Calculations on an In atom (neighbours O at 2.05, 2.08, 2.16, 2.27 and 2.29 Å; nearest metal Ga at 3.00 Å) in amorphous In-Ga oxide (In:Ga = 2:1) (defect-free, quenched sample 8) with r2SCAN (remark: not checked against measurements; a learned potential made the glass) yield an In 1s binding energy shift without final-state effects, relative to the In average in the defect-free film of 0.36 eV. Calculations on an In atom (bonded to 6 O; 3.04 Å from the defect) at an O vacancy holding one H (charge +1; as H on metal; the missing O was bonded to 4 In; nearest metals In at 2.3 Å, In at 2.4 Å, In at 2.5 Å, In at 2.5 Å and In at 3.0 Å) in amorphous In2O3 with r2SCAN (remark: not checked against measurements; a learned potential made the glass; without the cell's charged background, about 0.2 eV higher per unit of positive charge; with the core hole its sign may differ) yield an In 1s binding energy shift without final-state effects, relative to the In average in the defect-free film of -0.01 eV and an In 1s binding energy shift without final-state effects, relative to the same atom in the absence of the defect of 0.11 eV. With r2SCAN, we obtain for an In atom (bonded to 5 O; 2.55 Å from the defect) (the higher in shift of 2 such) at interstitial H (charge +1; as a hydroxyl; nearest metals In at 2.5 Å, In at 2.6 Å, In at 2.6 Å, In at 2.7 Å and In at 3.2 Å) in a-In–Ga–Zn–O with cation ratio In:Ga:Zn = 10:1:1 (remark: not checked against measurements; a learned potential made the glass; without the cell's charged background, about 0.2 eV higher per unit of positive charge; with the core hole its sign may differ) an In 1s binding energy shift without final-state effects, relative to the In average in the defect-free film of 0.48 eV and an In 1s binding energy shift without final-state effects, relative to the same atom in the absence of the defect of 0.30 eV. Calculations on an In atom (bonded to 6 O; 3.99 Å from the defect) at an O vacancy (charge 0; the missing O was bonded to 1 In, 2 Ga and 1 Zn; nearest metals In at 1.6 Å, Ga at 1.7 Å, Ga at 2.3 Å, Zn at 2.8 Å and Ga at 3.4 Å) in a-In–Ga–Zn–O with cation ratio In:Ga:Zn = 2:3:1 with r2SCAN (remark: not checked against measurements; a learned potential made the glass; with the core hole its sign may differ) yield an In 1s binding energy shift without final-state effects, relative to the In average in the defect-free film of -0.61 eV and an In 1s binding energy shift without final-state effects, relative to the same atom in the absence of the defect of -0.08 eV. With r2SCAN, we obtain for an In atom (bonded to 5 O; 2.71 Å from the defect) at interstitial H (charge -1; as a hydroxyl; nearest metals Zn at 2.5 Å, Zn at 2.6 Å, In at 2.7 Å, In at 2.8 Å and In at 2.9 Å) in amorphous ternary oxide containing indium and zinc in a mole ratio of 2 to 1 (remark: not checked against measurements; a learned potential made the glass; metals trap two of the electrons, and in HSE06 such forms are almost never as stable as charge +1; includes a lasting rearrangement of the glass; without the cell's charged background, about 0.2 eV higher per unit of positive charge; with the core hole its sign may differ) an In 1s binding energy shift without final-state effects, relative to the In average in the defect-free film of 0.12 eV and an In 1s binding energy shift without final-state effects, relative to the same atom in the absence of the defect of 0.05 eV. With r2SCAN, we obtain for an In atom (bonded to 5 O and 1 H; to 5 O without the defect; 2.25 Å from the defect) at an O vacancy with one H 4.1 Å away (charge +1; as H on metal; the missing O was bonded to 2 Ga and 1 Zn; the metals nearest to the vacant site are Zn at 2.0 Å, Ga at 2.5 Å, Ga at 3.3 Å, In at 3.6 Å and In at 3.7 Å) in low-density a-InGaZnO4 model with ρ = 4.75 g·cm⁻³ (remark: not checked against measurements; a learned potential made the glass; includes a lasting rearrangement of the glass; without the cell's charged background, about 0.2 eV higher per unit of positive charge; with the core hole its sign may differ) an In 1s binding energy shift without final-state effects, relative to the In average in the defect-free film of 0.19 eV and an In 1s binding energy shift without final-state effects, relative to the same atom in the absence of the defect of -0.53 eV. Calculations on an In atom (bonded to 6 O; 2.65 Å from the defect) at interstitial H (charge +1; as a hydroxyl; nearest metals Ga at 2.4 Å, Ga at 2.6 Å, Ga at 2.6 Å, In at 2.6 Å and In at 2.9 Å) in amorphous In-Ga-Zn oxide (In:Ga:Zn = 3:2:1) with r2SCAN (remark: not checked against measurements; a learned potential made the glass; without the cell's charged background, about 0.2 eV higher per unit of positive charge; with the core hole its sign may differ) yield an In 1s binding energy shift without final-state effects, relative to the In average in the defect-free film of 0.55 eV and an In 1s binding energy shift without final-state effects, relative to the same atom in the absence of the defect of 0.23 eV. With r2SCAN, we obtain for an In atom (bonded to 6 O; 3.66 Å from the defect) at an O vacancy holding one H (charge -1; as H on metal; the missing O was bonded to 2 Ga and 1 Zn; nearest metals Ga at 1.5 Å, Ga at 1.5 Å, Zn at 2.1 Å, Zn at 3.5 Å and Zn at 3.6 Å) in a-In–Ga–Zn–O with cation ratio In:Ga:Zn = 1:4:1 (remark: not checked against measurements; a learned potential made the glass; metals trap two of the electrons, and in HSE06 such forms are almost never as stable as charge +1; without the cell's charged background, about 0.2 eV higher per unit of positive charge; with the core hole its sign may differ) an In 1s binding energy shift without final-state effects, relative to the In average in the defect-free film of -0.37 eV and an In 1s binding energy shift without final-state effects, relative to the same atom in the absence of the defect of -0.05 eV. With r2SCAN, we obtain for an In atom (bonded to 5 O; to 6 O without the defect; 2.47 Å from the defect) at an O vacancy holding one H (charge +1; as H on metal; the missing O was bonded to 2 In and 1 Zn; nearest metals Zn at 1.9 Å, In at 2.2 Å, In at 2.5 Å, Zn at 3.2 Å and In at 3.2 Å) in amorphous ternary oxide containing indium and zinc in a mole ratio of 5 to 1 (remark: not checked against measurements; a learned potential made the glass; without the cell's charged background, about 0.2 eV higher per unit of positive charge; with the core hole its sign may differ) an In 1s binding energy shift without final-state effects, relative to the In average in the defect-free film of 0.43 eV and an In 1s binding energy shift without final-state effects, relative to the same atom in the absence of the defect of 0.46 eV. With r2SCAN, we obtain for an In atom (bonded to 6 O; to 7 O without the defect; 2.42 Å from the defect) at interstitial H (charge -1; as a hydroxyl; nearest metals Ga at 2.2 Å, Zn at 2.3 Å, In at 2.4 Å, In at 3.0 Å and In at 3.0 Å) in amorphous In-Ga-Zn oxide (In:Ga:Zn = 2:1:1) (remark: not checked against measurements; a learned potential made the glass; it may ionize in a larger cell; metals trap two of the electrons, and in HSE06 such forms are almost never as stable as charge +1; without the cell's charged background, about 0.2 eV higher per unit of positive charge; with the core hole its sign may differ) an In 1s binding energy shift without final-state effects, relative to the In average in the defect-free film of -0.29 eV and an In 1s binding energy shift without final-state effects, relative to the same atom in the absence of the defect of 0.08 eV. With r2SCAN, we obtain for an In atom (neighbours O at 2.02, 2.08, 2.18 and 2.49 Å; H at 1.78 Å; nearest metal In at 3.12 Å; 1.78 Å from the defect) at interstitial H (charge -1; as H on metal; nearest metals In at 1.8 Å, In at 2.0 Å, Ga at 2.8 Å, Ga at 2.8 Å and In at 3.2 Å) in amorphous ternary oxide containing indium and gallium in a mole ratio of 1 to 5 (remark: not checked against measurements; a learned potential made the glass; usually not the lowest form at this charge; includes a lasting rearrangement of the glass; without the cell's charged background, about 0.2 eV higher per unit of positive charge; with the core hole its sign may differ) an In 1s binding energy shift without final-state effects, relative to the In average in the defect-free film of 0.22 eV and an In 1s binding energy shift without final-state effects, relative to the same atom in the absence of the defect of -0.34 eV. Calculations on an In atom (neighbours O at 2.08, 2.09, 2.10, 2.17, 2.38 and 2.39 Å; nearest metal Zn at 2.94 Å; 2.59 Å from the defect) at interstitial H (charge +1; as a hydroxyl; nearest metals Zn at 2.3 Å, In at 2.6 Å, Ga at 2.8 Å, Zn at 2.9 Å and Ga at 2.9 Å) in a-In–Ga–Zn–O with cation ratio In:Ga:Zn = 1:3:2 with r2SCAN (remark: not checked against measurements; a learned potential made the glass; includes a lasting rearrangement of the glass; without the cell's charged background, about 0.2 eV higher per unit of positive charge; with the core hole its sign may differ) yield an In 1s binding energy shift without final-state effects, relative to the In average in the defect-free film of -0.15 eV and an In 1s binding energy shift without final-state effects, relative to the same atom in the absence of the defect of -0.55 eV. With r2SCAN, we obtain for an In atom (bonded to 7 O; 3.41 Å from the defect) at an O vacancy holding one H (charge +1; as H on metal; the missing O was bonded to 2 Ga; nearest metals Ga at 1.8 Å, Ga at 2.0 Å, Ga at 2.7 Å, In at 3.3 Å and In at 3.6 Å) in amorphous ternary oxide containing indium and gallium in a mole ratio of 1 to 2 (remark: not checked against measurements; a learned potential made the glass; without the cell's charged background, about 0.2 eV higher per unit of positive charge; with the core hole its sign may differ) an In 1s binding energy shift without final-state effects, relative to the In average in the defect-free film of -0.07 eV and an In 1s binding energy shift without final-state effects, relative to the same atom in the absence of the defect of 0.05 eV. Calculations on an In atom (bonded to 6 O; 2.80 Å from the defect) at interstitial H (charge +1; as a hydroxyl; nearest metals In at 2.7 Å, Zn at 2.7 Å, Zn at 2.8 Å, In at 2.8 Å and In at 2.9 Å) in a-In–Ga–Zn–O with cation ratio In:Ga:Zn = 4:1:1 with r2SCAN (remark: not checked against measurements; a learned potential made the glass; without the cell's charged background, about 0.2 eV higher per unit of positive charge; with the core hole its sign may differ) yield an In 1s binding energy shift without final-state effects, relative to the In average in the defect-free film of 0.69 eV and an In 1s binding energy shift without final-state effects, relative to the same atom in the absence of the defect of 0.04 eV. With r2SCAN, we obtain for an In atom (bonded to 6 O; 3.39 Å from the defect) at an O vacancy holding two H (charge 0; as two H on metals; the missing O was bonded to 3 In and 1 Ga; nearest metals In at 2.1 Å, Ga at 2.2 Å, In at 2.3 Å, In at 2.4 Å and In at 3.3 Å) in amorphous ternary oxide containing indium and gallium in a mole ratio of 3 to 1 (remark: not checked against measurements; a learned potential made the glass; with the core hole its sign may differ) an In 1s binding energy shift without final-state effects, relative to the In average in the defect-free film of -0.41 eV and an In 1s binding energy shift without final-state effects, relative to the same atom in the absence of the defect of 0.00 eV. With r2SCAN, we obtain for an In atom (bonded to 5 O; 3.17 Å from the defect) at interstitial H (charge -1; as a hydroxyl; nearest metals Zn at 2.2 Å, Zn at 2.4 Å, In at 2.5 Å, Zn at 2.7 Å and In at 2.7 Å) in a-In–Ga–Zn–O with cation ratio In:Ga:Zn = 5:1:6 (remark: not checked against measurements; a learned potential made the glass; it may ionize in a larger cell; metals trap two of the electrons, and in HSE06 such forms are almost never as stable as charge +1; without the cell's charged background, about 0.2 eV higher per unit of positive charge; with the core hole its sign may differ) an In 1s binding energy shift without final-state effects, relative to the In average in the defect-free film of 0.16 eV and an In 1s binding energy shift without final-state effects, relative to the same atom in the absence of the defect of -0.15 eV. Calculations on an In atom (bonded to 6 O; 2.88 Å from the defect) at an O vacancy holding two H (charge 0; as two H on metals; the missing O was bonded to 4 In; nearest metals In at 2.1 Å, In at 2.2 Å, In at 2.4 Å, In at 2.6 Å and In at 3.8 Å) in amorphous In-Ga-Zn oxide (In:Ga:Zn = 3:1:1) with r2SCAN (remark: not checked against measurements; a learned potential made the glass; the structure isn't a minimum in HSE06; with the core hole its sign may differ) yield an In 1s binding energy shift without final-state effects, relative to the In average in the defect-free film of -0.41 eV and an In 1s binding energy shift without final-state effects, relative to the same atom in the absence of the defect of 0.03 eV. With r2SCAN, we obtain for an In atom (bonded to 6 O; 3.64 Å from the defect) at interstitial H (charge -1; as H on metal; nearest metals In at 1.8 Å, Ga at 2.9 Å, Ga at 3.0 Å, Ga at 3.2 Å and Ga at 3.3 Å) in amorphous In-Ga oxide (In:Ga = 1:1) (remark: not checked against measurements; a learned potential made the glass; usually not the lowest form at this charge; without the cell's charged background, about 0.2 eV higher per unit of positive charge; with the core hole its sign may differ) an In 1s binding energy shift without final-state effects, relative to the In average in the defect-free film of 0.21 eV and an In 1s binding energy shift without final-state effects, relative to the same atom in the absence of the defect of 0.00 eV. With r2SCAN, we obtain for an In atom (bonded to 5 O; 2.67 Å from the defect) at an O vacancy (charge +2; the missing O was bonded to 2 In and 2 Zn; nearest metals In at 2.4 Å, In at 2.7 Å, Zn at 2.7 Å, Zn at 2.7 Å and Zn at 2.7 Å) in amorphous In-Zn oxide (In:Zn = 1:1) (remark: not checked against measurements; a learned potential made the glass; without the cell's charged background, about 0.2 eV higher per unit of positive charge; with the core hole its sign may differ) an In 1s binding energy shift without final-state effects, relative to the In average in the defect-free film of 0.42 eV and an In 1s binding energy shift without final-state effects, relative to the same atom in the absence of the defect of 0.42 eV. Calculations on an In atom (bonded to 6 O; 3.85 Å from the defect) at an O vacancy holding one H (charge +1; as H on metal; the missing O was bonded to 1 In, 1 Ga and 1 Zn; nearest metals Ga at 1.9 Å, Zn at 2.2 Å, Zn at 2.7 Å, In at 3.0 Å and Ga at 3.7 Å) in amorphous In-Ga-Zn oxide (In:Ga:Zn = 2:1:2) with r2SCAN (remark: not checked against measurements; a learned potential made the glass; without the cell's charged background, about 0.2 eV higher per unit of positive charge; with the core hole its sign may differ) yield an In 1s binding energy shift without final-state effects, relative to the In average in the defect-free film of 0.44 eV and an In 1s binding energy shift without final-state effects, relative to the same atom in the absence of the defect of 0.09 eV. With r2SCAN, we obtain for an In atom (bonded to 5 O; 3.74 Å from the defect) at an O vacancy (charge +2; the missing O was bonded to 2 In and 2 Zn; nearest metals Zn at 2.3 Å, In at 2.3 Å, In at 2.4 Å, Zn at 2.9 Å and Zn at 3.2 Å) in a-In–Ga–Zn–O with cation ratio In:Ga:Zn = 1:1:2 (remark: not checked against measurements; a learned potential made the glass; includes a lasting rearrangement of the glass; without the cell's charged background, about 0.2 eV higher per unit of positive charge; with the core hole its sign may differ) an In 1s binding energy shift without final-state effects, relative to the In average in the defect-free film of -0.11 eV and an In 1s binding energy shift without final-state effects, relative to the same atom in the absence of the defect of -0.01 eV. Calculations on an In atom (bonded to 5 O; 3.91 Å from the defect) at an O vacancy holding one H (charge +1; as H on metal; the missing O was bonded to 1 In and 3 Zn; nearest metals Zn at 1.8 Å, Zn at 2.0 Å, In at 2.4 Å, Zn at 2.5 Å and Zn at 3.0 Å) in amorphous ternary oxide containing indium and zinc in a mole ratio of 1 to 3 with r2SCAN (remark: not checked against measurements; a learned potential made the glass; without the cell's charged background, about 0.2 eV higher per unit of positive charge; with the core hole its sign may differ) yield an In 1s binding energy shift without final-state effects, relative to the In average in the defect-free film of -0.01 eV and an In 1s binding energy shift without final-state effects, relative to the same atom in the absence of the defect of 0.17 eV. With r2SCAN, we obtain for an In atom (bonded to 5 O; to 6 O without the defect; 2.48 Å from the defect) at an O vacancy (charge +2; the missing O was bonded to 1 In, 2 Ga and 1 Zn; nearest metals Zn at 2.2 Å, Ga at 2.3 Å, Ga at 2.4 Å, In at 2.5 Å and Zn at 3.4 Å) in a-In–Ga–Zn–O with cation ratio In:Ga:Zn = 3:1:2 (remark: not checked against measurements; a learned potential made the glass; without the cell's charged background, about 0.2 eV higher per unit of positive charge; with the core hole its sign may differ) an In 1s binding energy shift without final-state effects, relative to the In average in the defect-free film of 0.28 eV and an In 1s binding energy shift without final-state effects, relative to the same atom in the absence of the defect of 0.17 eV.